DFT results

Crystal; System; Theory; Remark; Result
amorphous Ta2O5 with 4.7 OH per 100 Å² of surface; "reaction [C4H9S]* + HfCl4 → Cl* + [C4H9S]HfCl3 at a full inhibitor layer of butanethiol (bound by BuSH + OH* → C4H9S* + H2O; 3.1 per nm²), 1.27 nm² of surface per supercell"; HSE06-D3(BJ)//r2SCAN+rVV10; "not checked against measurements; in the adsorbed product the ligand only bridges to the surface; one patch of a glass that a learned potential made; the slab has a lower form"; E(adsorbed products) − E(separated reactants) -1.12 eV
Pca2_1 ZrO2:Ca with 3.12% Ca on the cation sublattice and 1.56% compensating plus 1.56% uncompensated V_O on the O sublattice; mechanically free, single Zr31CaO62 SQS, monodomain, long axis as 1, polarization as 3, sign of P taken from the fluorite reference; DFT-LDA; not checked against measurements; "piezoelectric stress constant e33 -1.79 C/m²; piezoelectric stress constant e31 -0.57 C/m²; piezoelectric stress constant e32 -1.55 C/m²; piezoelectric stress constant e15 -0.04 C/m²; piezoelectric stress constant e24 0.81 C/m²"
carbon dangling bond back-bonded to three silicon atoms near the interface of SiO2 with the (11-20) face of 4H-SiC; 0.9 Å into the 4H-SiC from interface 1, Fermi level at the VBM of 4H-SiC, against H2 molecules; HSE06 hybrid DFT; "one site in one model; not checked against measurements"; "formation energy relative to the H-passivated site (q = +1) 2.34 eV; formation energy relative to the H-passivated site (q = 0) 2.20 eV; formation energy relative to the H-passivated site (q = -1) 4.08 eV"
GeF2 + Cl channel of gas-phase GeF2Cl dissociation; -; ωB97M-V//ωB97X-D3(BJ); not checked against measurements; BDE(0 K) 1.56 eV
cyclo[CH(SiCl)CHCHCHCH]* → Cp(ads) + SiCl* on the Si-terminated (110) surface of Mo3Si; -; rev-vdW-DF2; the barrier may be far too high, as the path may not begin at the reactant's lowest pose; "length of the breaking Si-C bond in the transition state 3.15 Å; imaginary frequency of the transition state (magnitude, rigid slab) 69 1/cm; net atomic Bader charges summed over the adsorbate in the transition state -0.63 e; ZPE correction to Ea,fwd 0.03 eV"
the aqueous reaction H2O + H14Si9 (SMILES [SiH2]1[SiH]2[SiH2][SiH]3[SiH2][SiH]1[SiH2][SiH]3[SiH2]2) → H14OSi9 (SMILES O[Si]12[SiH2][SiH]3[SiH2][SiH]([SiH2][SiH]1[SiH2]3)[SiH2]2) + H2; undissociated molecules at 1 mol/L in pure water, no explicit solvent; LC-ωPBE-D3(BJ)/SMD//B3LYP-D4; checked against only a few measurements; Gibbs free energy change for the reaction at 25 °C -33.1 kJ mol⁻¹
SiCl3OC(CH3)(CHC(CH3)(O))* → acac* + SiCl3* on the Ru/Si-terminated (110) surface of CsCl-type RuSi; acac: acetylacetonate; optB88-vdW//rev-vdW-DF2; "not checked against measurements; a lower, chelated state may have been missed"; energy of reaction with all species adsorbed separately -0.57 eV
gaseous SnH(OH)2⁺; singlet, cation of: hydridodihydroxotin; ωB97X-D3(BJ); -; "Sn Hirshfeld charge 1.08 e; partial charge (Hirshfeld) of the lone H on central Sn 0.06 e; Hirshfeld group charge of each hydroxido ligand -0.06 e"